{"formula": "MgVO3", "sg": "Cmcm", "case": "C substituting for O (4-fold site), 1 in 18", "xc": "r²SCAN", "cell parameter a [Å]": 5.272, "b-axis lattice constant [Å]": 10.09, "lattice constant c [Å]": 5.233, "avg. dopant–NN distance (4 neighbors) [Å]": 1.989, "volumetric strain based on volume per atom [%]": 0.394}
{"formula": "CaAl₃Ge", "sg": "#1", "case": "substitutional Sr impurity at the Ca site (Sr_Ca), on 1 of 5 sublattice sites", "xc": "GAM", "DOS near E_F (about ±0.4 eV) [states/eV per atom]": 0.408}
{"formula": "Sn2Ge7C3", "sg": "Cm", "case": "neutral Ge vacancy (site 1 of 7), 48-atom cell", "xc": "GGA-PBEsol", "remark": "doubtful: it relaxed to a cell whose proportions differ from the given one's by over 8%", "DOS near E_F (about ±0.4 eV) [states/eV per atom]": 0.176}
{"formula": "PdSn5", "sg": "Fmmm", "case": "Ga substituting for Sn (site 1 of 3), 1 in 20", "xc": "r²SCAN", "DOS near E_F (about ±0.4 eV) [states/eV per atom]": 0.420}
{"formula": "ZrHf₂Ta₂Co", "sg": "#119", "xc": "r²SCAN", "remark": "doubtful", "maximum local spin moment [Bohr magnetons]": 1.429, "mixing enthalpy with respect to P4/mmm ZrHf₄Co and P4/mmm ZrTa₄Co [meV per atom]": -27.98}
{"formula": "MnGaSi", "sg": "#139", "case": "neutral Mn antisite on the Ga site (Mn_Ga), periodic cell with 30 atoms", "xc": "GGA-PBEsol", "DOS near E_F (about ±0.4 eV) [states/eV per atom]": 0.662, "spin polarization around the Fermi energy [%]": 2.92, "cell spin magnetic moment [Bohr magnetons]": 3.541, "maximum local spin moment [Bohr magnetons]": 3.242}
{"formula": "Au₄ZnGe", "sg": "#70", "case": "(010) surface plane, 6.7 Å slab", "xc": "HSEsol", "DOS near E_F (about ±0.2 eV) [states/eV per atom]": 0.353}
{"formula": "VH₄O₂ICl", "sg": "#8", "xc": "GGA-PBEsol", "remark": "not the ground state; doubtful", "CBM effective mass [m0]": 1.16}
{"formula": "In₄Al₂P₅Sb", "sg": "#1", "case": "substitutional Si impurity at the P site (Si_P) (site 5 of 5), on 1 of 10 sublattice sites", "xc": "HSE", "remark": "doubtful: differences from other cells or methods may come from unequal k-meshes, smearings or other settings", "theoretical width of the largest electronic gap close to E_F [eV]": 0.871, "cell spin magnetic moment [Bohr magnetons]": 0.000, "maximum local spin moment [Bohr magnetons]": 0.000}
{"formula": "LaAg3Sb2", "sg": "P-3m1", "xc": "r2SCAN+D3(BJ)", "volume per atom [A^3/atom]": 23}
{"formula": "ScHfPt4Si2", "sg": "Amm2", "case": "Ge substituting for Si (next to 3 Hf and 6 Pt), 12.5% Ge", "xc": "r²SCAN", "DOS near E_F (about ±0.4 eV) [states/eV per atom]": 0.305}
{"formula": "Y2GaTe", "sg": "C2/c", "case": "Si substituting for Ga, 1 in 10", "xc": "DFT-LDA", "DOS near E_F (about ±0.4 eV) [states/eV per atom]": 0.590}
{"formula": "Y₃Ni₂CuAl₃", "case": "(101̄0)-oriented slab, thickness: approx. 12 Å, indexing: ordered cell, substitution: La for outermost Y", "xc": "r²SCAN", "DOS near E_F (about ±0.2 eV) [states/eV per atom]": 0.700}
{"formula": "CdZn₅SeTe₅", "sg": "#8", "case": "neutral Cd antisite on the Zn site (Cd_Zn) (site 3 of 5), periodic cell with 36 atoms", "xc": "HSE", "theoretical width of the largest electronic gap close to E_F [eV]": 1.788, "theoretical energy gap between occupied and unoccupied states [eV]": 1.788}
{"formula": "Ca₂AsH", "sg": "#129", "case": "(100) surface plane, 8.7 Å slab", "xc": "r2SCAN+rVV10", "electron affinity χ [eV]": 1.5}
{"formula": "ZrSn₂S₂Se₄", "sg": "#8", "case": "isolated sheet, 1 layer thick", "xc": "HSE06+D3", "energy of cleavage [J m-2]": 0.2}
{"formula": "radium oxide", "sg": "#225", "case": "(110) surface plane, 22.1 Å slab", "xc": "GGA-PBEsol", "electron affinity χ [eV]": 1.3}
{"formula": "MgSnP", "sg": "P4/nmm", "case": "(100) surface, 4.4 Å film", "xc": "GGA-PBEsol", "remark": "doubtful", "WF [eV]": 4.1}
{"formula": "GeRhTe3", "case": "neutral Rh-on-Te antisite in a sheet, 30-atom cell", "xc": "r²SCAN", "remark": "doubtful: a missing or small moment may come from starting with too little spin, or none", "WF [eV]": 5.2}
{"formula": "SrMg₅In₂", "sg": "#71", "xc": "HSE", "theoretical band gap E_g [eV]": 0.0}
{"formula": "Fr₂BiF₆", "sg": "#164", "case": "(101̄1) surface plane, 7.6 Å slab", "xc": "HSE", "theoretical band gap E_g [eV]": 0.0}
{"formula": "In₂MnZr₂S₆", "sg": "#12", "case": "(010) surface plane, 10.9 Å slab", "xc": "HISS", "remark": "not the ground state", "total magnetic moment per atom [μB/atom]": 0.5}
{"formula": "YSc₂Ir₃", "sg": "#123", "case": "(110) surface plane, 6.8 Å slab", "xc": "HSE", "theoretical band gap E_g [eV]": 0.0}
{"formula": "hcp elemental ruthenium", "sg": "#194", "case": "(101̄1) surface plane, 10.2 Å slab", "xc": "MS-B86bl", "DOS near E_F (about ±0.2 eV) [states/eV per atom]": 1.024}